| Compound | Symmetry | Case | Method | Remark | Energy of substitution [eV] |
|---|---|---|---|---|---|
| Ga6InP7 | P1 | Ge incorporated on the P sublattice (site 4 of 4), 1/21 substitution | HSE | doubtful: it includes the strain energy of another functional's geometry | 2.2 |
| A15 PtV3 | Pm-3n | Pb incorporated on the Pt sublattice, 1/8 substitution | rev-vdW-DF2 | doubtful: it includes the strain energy of another functional's geometry | 3.3 |
| Mo3WSe3Te5 | P1 | Sb incorporated on the Te sublattice (site 2 of 5), 1/10 substitution | vdW-DF3-opt2 | - | 1.0 |
| RuLa4Mg | F-43m | Pt incorporated on the Ru sublattice, 1/4 substitution | r²SCAN | - | -1.8 |
| SnGe6Se3Te4 | Cm | In incorporated on the Sn sublattice, 1/4 substitution | TM | doubtful: it includes the strain energy of another functional's geometry | 0.2 |
| Y2Cu4SnGe3 | C222 | Pt substituting for Cu (site 3 of 3), 1 in 12 | PET-OMAD-S (machine-learned potential) | - | -1.0 |
| Zr5Te4 | I4/m | Lu incorporated on the Zr sublattice (7-fold site), 1/15 substitution | MS1 | doubtful: it includes the strain energy of another functional's geometry | 0.1 |
| Ba2SiTe4 | P21/m | La incorporated on the Ba sublattice (site 2 of 2), 1/8 substitution | r²SCAN | - | 1.2 |
| GeBrAt | P3m1 | Te incorporated on the At sublattice, 1/9 substitution | optPBE-vdW | doubtful: it includes the strain energy of another functional's geometry | 1.3 |
| La4SbAs2Te | P2/m | Se incorporated on the Te sublattice, 1/4 substitution | HSE | - | -0.6 |
| PdTl2Cl3Br | Amm2 | Se incorporated on the Br sublattice, 1/4 substitution | PET-OMat-S (machine-learned potential) | - | 1.7 |
| NbFeBa2O6 | Fm-3m | Cl incorporated on the O sublattice, 1/24 substitution | HSE | not the ground state; doubtful: it includes the strain energy of another functional's geometry | 3.2 |
| orthorhombic ZrCaO3 | Pnma | Hf incorporated on the Ca sublattice, 1/8 substitution | r²SCAN | doubtful | 3.7 |
| Al2Zn4Ag3 | C2/m | Pt incorporated on the Ag sublattice (next to 2 Ag, 4 Al and 6 Zn), 1/12 substitution | r2SCAN-L | doubtful: it includes the strain energy of another functional's geometry | -1.7 |
| Ga8P3As2Sb3 | P3m1 | Si incorporated on the Ga sublattice (next to 1 P and 3 Sb), 1/24 substitution | SevenNet-l3i5 (machine-learned potential) | - | 0.4 |
| β-Y2NCl3 | - | Br incorporated on the Cl sublattice (site 2 of 3), 1/18 substitution | WC | doubtful: it includes the strain energy of another functional's geometry | 0.5 |
| Ni2PdTiGe2 | P4mm | Zn incorporated on the Ge sublattice (next to 4 Ni, 4 Pd and 1 Ti), 1/8 substitution | HSE | doubtful: it includes the strain energy of another functional's geometry | 0.7 |
| Sr2OI2 | Ibam | Br incorporated on the I sublattice, 1/12 substitution | r²SCAN | - | -0.5 |
| AlAg2Y | Fm-3m | Zn incorporated on the Ag sublattice, 1/32 substitution | r²SCAN | doubtful | -0.3 |
| WHfSi2C4 | P3m1 | N incorporated on the C sublattice (next to 4 Si), 1/16 substitution | r²SCAN | - | -1.1 |
| Nb2CN | P-6m2 | O incorporated on the N sublattice (site 2 of 2), 1/12 substitution | GGA-PBEsol | - | -1.4 |
| Rh3Cr | Pm-3m | As incorporated on the Rh sublattice, 1/24 substitution | GGA-PBEsol | - | -0.3 |
| A15 V3Ge | Pm-3n | Mo incorporated on the Ge sublattice, 1/8 substitution | PET-OMAD-S (machine-learned potential) | - | 1.6 |
| Cr4Nb4CN3 | Amm2 | O incorporated on the N sublattice (site 2 of 2), 1/6 substitution | GGA-PBEsol | - | -1.3 |